Simulation summary

## the reaction SiH4* + Cl* → SiH3* + HCl* on Si-terminated tetragonal MoSi2(112) precovered with 8.1 Cl per nm², 1.24 nm² cell
rev-vdW-DF2 results
remark: this method missed its lab check on clean surfaces' barriers; the surface itself rearranges; the layer has a lower arrangement that the search missed; the barrier may be too high, as the path starts above the reactants' lowest state; the layer rearranges into a higher form than its reference, and a lower one may exist; may include a further rebuilding of the surface
activation energy relative to the separately adsorbed reactants: 1.90 eV

## reaction Ru(dmpd)2* + O* → Ru(CH3C(CH)CHC(CH2)CH3)(dmpd)* + OH* on Ru(0001) precovered with 5.0 O per nm², 1.59 nm² cell, dmpd: 2,4-dimethylpentadienyl
optB88-vdW//rev-vdW-DF2 results
remark: the same calculation in rev-vdW-DF2 missed its lab check on clean surfaces' barriers
activation energy relative to the separately adsorbed reactants: 1.22 eV